Computed values

Be2ZnCd3Te6 (P1) | r²SCAN | formation energy per atom: -0.51 eV/atom
SnInCu₆ (No. 225) | r²SCAN | mean atomic volume: 13.9 Å³ per atom
L12 Ni₃Cr (No. 221) | v2-sregTM | net magnetization: 0.56 Bohr magnetons per atom
TiCoSi (P-62m) | HSE06 | theoretical VBM–CBM gap: 0.00 eV
GaZn₂Sc₃ (No. 164), biaxially strained by +1.6% in the (0001) plane | r²SCAN+rVV10 | D(E) averaged from about 0.2 eV below to about 0.2 eV above EF: 0.685 states/eV per atom
MoP₂ (No. 36) | PET-MAD-S 1.6 (machine-learned potential) (remark: without LO-TO splitting) | highest-frequency Γ mode without LO–TO splitting: 485 cm^-1
Hf2SiPTe2 (P-4m2) | r²SCAN-L (remark: doubtful: it includes the strain energy of another functional's geometry) | formation energy per atom: -0.82 eV/atom
AgTi (P-6m2) | HSE06 | D(E) averaged from about 0.2 eV below to about 0.2 eV above EF: 0.457 states/eV per atom
GaAlPSb (Pmc21) | r²SCAN | ρ: 4.231 g/cm3 | average nearest-neighbor distance ⟨dNN⟩: 2.450 Å | unit cell dimension a: 4.090 Å | b-axis lattice constant: 7.091 Å | c-axis lattice parameter: 6.751 Å | average of the 4 shortest interatomic distances from the P site: 2.405 Å
TlSbF₄ (No. 5), biaxially strained by +1% in the (001) plane | PBEsol (remark: doubtful: it relaxed to a cell whose proportions differ from the given one's by over 8%) | total energy per atom referenced to zero strain: 0.245 meV atom⁻¹ | mean biaxial stress (tension positive): 0.194 GPa
TlNa₂KBrCl₃ (No. 6), biaxially strained by +3% in the (001) plane | PBEsol (remark: without LO-TO splitting) | highest-frequency Γ mode without LO–TO splitting: 160 cm^-1
Hf₂N₂Se (No. 194) | LMBJ | theoretical VBM–CBM gap: 1.52 eV